formula, case, method, remark, specific resistance added to the clean boundary's [fΩ m²], specific resistance [fΩ m²], mean electron reflection probability [%], Landauer conductance per area [×10¹⁵ S/m²]
Ru at the symmetric Σ5 (310)[001] tilt GB in W (bcc), "substitutional at W site, 3.15 solute atoms/nm²", r2SCAN + Landauer transport, this method missed its lab check on pure metals' clean boundaries; may not be converged, 0.030, 1.16, 50.3, 0.4324
fcc Cu Σ9 (114)[1-10] symmetrical tilt grain boundary containing P, "substitutional at Cu site, 3.69 solute atoms/nm²", LAK + Landauer transport, the same calculation in r2SCAN missed its lab check on pure metals' clean boundaries; a lower structure may exist; may not be converged, 0.287, 0.409, 31.6, 0.7728
fcc Ir Σ9 (221)[1-10] symmetrical tilt grain boundary containing W, "substitutional at Ir site, 1.13 solute atoms/nm²", r2SCAN + Landauer transport, this method missed its lab check on pure metals' clean boundaries; may not be converged, 0.052, 0.686, 57.3, 0.8350